When the neutral Zr vacancy (VZr) in Zr4GaSi (I422, tetragonal) (24-site supercell) is calculated with DFT (PBEsol), the density of states within about 0.4 eV of the Fermi level is 0.951 states/eV per atom.